First-principles data

Compound, Space group, System, Functional, Remark, Result
tetragonal V₇Mo, #139, -, PET-OMat-S (machine-learned potential), -, elastic stiffness c44 5.03 GPa; Poisson's ratio (Hill) 0.453
rhombohedral BaOsF₆, #166, -, PBEsol, -, elastic stiffness c44 11.22 GPa; maximum site-projected spin moment 1.144 μ_B; Poisson's ratio (Hill) 0.396; polycrystalline P-wave velocity 3.374 km s⁻¹; transverse elastic wave velocity in the polycrystal 1.401 km s⁻¹; Debye temperature from elastic constants 193.1 K
rhombohedral MgCd₂Sn₂Se₅, #166, -, SevenNet-l3i5 (machine-learned potential), -, elastic stiffness c44 25.26 GPa; Poisson's ratio (Hill) 0.324; polycrystalline P-wave velocity 3.832 km s⁻¹; transverse elastic wave velocity in the polycrystal 1.955 km s⁻¹; Debye temperature from elastic constants 223.7 K
tetragonal Cu₃P₂, #137, -, MACE-MPA-0 (machine-learned potential), -, elastic stiffness c44 38.77 GPa; Poisson's ratio (Hill) 0.328; polycrystalline P-wave velocity 4.979 km s⁻¹; transverse elastic wave velocity in the polycrystal 2.522 km s⁻¹; Debye temperature from elastic constants 334.8 K
Hg3Zn5S6Te2, P3m1, -, Stillinger-Weber (force field), -, elastic stiffness c44 24.00 GPa; Poisson's ratio (Hill) 0.345; polycrystalline P-wave velocity 4.670 km s⁻¹; transverse elastic wave velocity in the polycrystal 2.272 km s⁻¹; Debye temperature from elastic constants 263.9 K
trigonal In₆N₄PAs, #156, -, PBEsol, -, elastic stiffness c44 29.68 GPa; Poisson's ratio (Hill) 0.337; empirical Vickers hardness estimate 5.243 GPa; polycrystalline P-wave velocity 4.740 km s⁻¹; transverse elastic wave velocity in the polycrystal 2.349 km s⁻¹; Debye temperature from elastic constants 295.7 K
rhombohedral LiIrPb₂O₆, #146, -, MACE-MPA-0 (machine-learned potential), doubtful: it relaxed to a cell whose proportions differ from the given one's by over 8%, elastic stiffness c44 22.94 GPa; Poisson's ratio (Hill) 0.252; polycrystalline P-wave velocity 3.098 km s⁻¹; transverse elastic wave velocity in the polycrystal 1.785 km s⁻¹; Debye temperature from elastic constants 242.5 K
tetragonal Zr₂CoNiSb₂, #115, with the lattice vectors of Zr₂CoNiBi₂, MACE-MPA-0 (machine-learned potential), -, elastic stiffness c44 68.40 GPa; Poisson's ratio (Hill) 0.214; polycrystalline P-wave velocity 5.101 km s⁻¹; transverse elastic wave velocity in the polycrystal 3.076 km s⁻¹; Debye temperature from elastic constants 371.5 K
NbRh2Zn, I4/mmm, -, PET-OMat-S (machine-learned potential), -, elastic stiffness c44 92.90 GPa; Poisson's ratio (Hill) 0.345; polycrystalline P-wave velocity 5.419 km s⁻¹; transverse elastic wave velocity in the polycrystal 2.632 km s⁻¹; Debye temperature from elastic constants 357.4 K
Cd5ZnS2Te4, P3m1, -, PET-MAD-S 1.6 (machine-learned potential), -, elastic stiffness c44 11.59 GPa; Poisson's ratio (Hill) 0.350; polycrystalline P-wave velocity 3.427 km s⁻¹; transverse elastic wave velocity in the polycrystal 1.646 km s⁻¹; Debye temperature from elastic constants 176.2 K
rhombohedral ZnSc₂SnO₆, #146, -, rigid-ion Morse (force field), -, elastic stiffness c44 83.52 GPa; Poisson's ratio (Hill) 0.289; polycrystalline P-wave velocity 7.344 km s⁻¹; transverse elastic wave velocity in the polycrystal 4.001 km s⁻¹; Debye temperature from elastic constants 588.7 K
tetragonal La₄In₂O, #139, -, MACE-MPA-0 (machine-learned potential), -, elastic stiffness c44 13.48 GPa; Poisson's ratio (Hill) 0.322; polycrystalline P-wave velocity 3.511 km s⁻¹; transverse elastic wave velocity in the polycrystal 1.800 km s⁻¹; Debye temperature from elastic constants 194.3 K
rhombohedral BiIn₂FeO₆, #146, -, MACE-MPA-0 (machine-learned potential), not the ground state, elastic stiffness c44 48.64 GPa; Poisson's ratio (Hill) 0.344; polycrystalline P-wave velocity 5.379 km s⁻¹; transverse elastic wave velocity in the polycrystal 2.625 km s⁻¹; Debye temperature from elastic constants 369.2 K
Sr2RuZrO6, P4/mmm, -, SevenNet-l3i5 (machine-learned potential), -, elastic stiffness c44 61.08 GPa; Poisson's ratio (Hill) 0.288; polycrystalline P-wave velocity 6.900 km s⁻¹; transverse elastic wave velocity in the polycrystal 3.767 km s⁻¹; Debye temperature from elastic constants 522.6 K
rhombohedral CdOsF₆, #148, -, SevenNet-0 (machine-learned potential), -, elastic stiffness c44 18.76 GPa; Poisson's ratio (Hill) 0.207; polycrystalline P-wave velocity 2.316 km s⁻¹; transverse elastic wave velocity in the polycrystal 1.408 km s⁻¹; Debye temperature from elastic constants 186.2 K
PtAl5, P-3m1, -, MACE-MPA-0 (machine-learned potential), -, elastic stiffness c44 33.12 GPa; Poisson's ratio (Hill) 0.365; polycrystalline P-wave velocity 4.769 km s⁻¹; transverse elastic wave velocity in the polycrystal 2.196 km s⁻¹; Debye temperature from elastic constants 291.1 K
tetragonal Ti₂Mn₂Rh₂AlGe, #115, -, PET-OMat-S (machine-learned potential), -, elastic stiffness c44 96.40 GPa; Poisson's ratio (Hill) 0.280; polycrystalline P-wave velocity 6.417 km s⁻¹; transverse elastic wave velocity in the polycrystal 3.546 km s⁻¹; Debye temperature from elastic constants 494.2 K
Ta5RuGe2, P-4m2, -, MACE-MPA-0 (machine-learned potential), -, elastic stiffness c44 70.58 GPa; Poisson's ratio (Hill) 0.346; polycrystalline P-wave velocity 4.914 km s⁻¹; transverse elastic wave velocity in the polycrystal 2.386 km s⁻¹; Debye temperature from elastic constants 315.2 K
hexagonal UO₃, #191, -, PET-OMat-S (machine-learned potential), -, elastic stiffness c44 31.20 GPa; Poisson's ratio (Hill) 0.426
tetragonal CaCo₂AsP, #107, -, MACE-MPA-0 (machine-learned potential), doubtful: it relaxed to a cell whose proportions differ from the given one's by over 8%, elastic stiffness c44 29.29 GPa; Poisson's ratio (Hill) 0.299; polycrystalline P-wave velocity 4.217 km s⁻¹; transverse elastic wave velocity in the polycrystal 2.258 km s⁻¹; Debye temperature from elastic constants 297.8 K
Sc2TiPd, P4/mmm, on the lattice of Sc2ZrPd, r2SCAN, -, elastic stiffness c44 43.22 GPa; Poisson's ratio (Hill) 0.288; polycrystalline P-wave velocity 4.787 km s⁻¹; transverse elastic wave velocity in the polycrystal 2.613 km s⁻¹; Debye temperature from elastic constants 315.4 K
hexagonal LaTlSeTe, #187, -, PET-OMat-S (machine-learned potential), -, elastic stiffness c44 14.66 GPa; Poisson's ratio (Hill) 0.290; polycrystalline P-wave velocity 2.809 km s⁻¹; transverse elastic wave velocity in the polycrystal 1.528 km s⁻¹; Debye temperature from elastic constants 154.2 K
hexagonal FeCoSi, #194, -, MACE-MPA-0 (machine-learned potential), -, elastic stiffness c44 47.49 GPa; Poisson's ratio (Hill) 0.356; polycrystalline P-wave velocity 6.595 km s⁻¹; transverse elastic wave velocity in the polycrystal 3.117 km s⁻¹; Debye temperature from elastic constants 467.4 K
tetragonal Mo₅RuGe₂, #115, -, MACE-MPA-0 (machine-learned potential), -, elastic stiffness c44 71.03 GPa; Poisson's ratio (Hill) 0.373; polycrystalline P-wave velocity 6.177 km s⁻¹; transverse elastic wave velocity in the polycrystal 2.778 km s⁻¹; Debye temperature from elastic constants 377.4 K
tetragonal Cs₄RbLiO₂Se, #123, -, SevenNet-l3i5 (machine-learned potential), -, elastic stiffness c44 6.58 GPa; Poisson's ratio (Hill) 0.331; polycrystalline P-wave velocity 2.731 km s⁻¹; transverse elastic wave velocity in the polycrystal 1.371 km s⁻¹; Debye temperature from elastic constants 138.4 K
InGa2, I4/mmm, -, HSE06, doubtful: it relaxed to a cell whose proportions differ from the given one's by over 8%, elastic stiffness c44 7.22 GPa
rhombohedral NaScTe₂, #166, -, PET-OMat-S (machine-learned potential), -, elastic stiffness c44 16.63 GPa; Poisson's ratio (Hill) 0.257; polycrystalline P-wave velocity 3.527 km s⁻¹; transverse elastic wave velocity in the polycrystal 2.017 km s⁻¹; Debye temperature from elastic constants 216.1 K
tetragonal LiMnBi, #129, -, MACE-MPA-0 (machine-learned potential), not the ground state, elastic stiffness c44 3.00 GPa; Poisson's ratio (Hill) 0.399; polycrystalline P-wave velocity 2.283 km s⁻¹; transverse elastic wave velocity in the polycrystal 0.937 km s⁻¹; Debye temperature from elastic constants 109.4 K
BaIrGa6, P4/mmm, -, SevenNet-0 (machine-learned potential), -, elastic stiffness c44 16.46 GPa; Poisson's ratio (Hill) 0.384; polycrystalline P-wave velocity 3.427 km s⁻¹; transverse elastic wave velocity in the polycrystal 1.487 km s⁻¹; Debye temperature from elastic constants 182.2 K
VNi6Ge6, P6/mmm, on the lattice of HfNi6Ge6, MACE-MPA-0 (machine-learned potential), -, elastic stiffness c44 41.68 GPa; Poisson's ratio (Hill) 0.317; polycrystalline P-wave velocity 4.848 km s⁻¹; transverse elastic wave velocity in the polycrystal 2.510 km s⁻¹; Debye temperature from elastic constants 349.6 K
MgNb2C, R3m, -, SevenNet-0 (machine-learned potential), -, elastic stiffness c44 25.84 GPa; Poisson's ratio (Hill) 0.349; polycrystalline P-wave velocity 5.280 km s⁻¹; transverse elastic wave velocity in the polycrystal 2.541 km s⁻¹; Debye temperature from elastic constants 337.5 K
Lu6TeO12, R-3, -, SevenNet-l3i5 (machine-learned potential), -, elastic stiffness c44 83.10 GPa; Poisson's ratio (Hill) 0.294; polycrystalline P-wave velocity 5.285 km s⁻¹; transverse elastic wave velocity in the polycrystal 2.856 km s⁻¹; Debye temperature from elastic constants 404.3 K